Calculated properties

Crystal & Symmetry & Case & Method & Remark & Highest optical phonon frequency at Γ [cm^-1] \\
\hline
Heusler AlRu₂Ta & No. 225 & 5 GPa & PET-OMat-S (machine-learned potential) & without LO-TO splitting & 307 \\
chalcopyrite-type zinc tin antimonide & - & +1.6% [001] uniaxial strain & DFT-PBEsol & without LO-TO splitting & 200 \\
IrTaO₄ & No. 65 & - & DFT-PBEsol & without LO-TO splitting & 738 \\
Sb₃Se₄Br & No. 12 & - & SevenNet-l3i5 (machine-learned potential) & without LO-TO splitting & 201 \\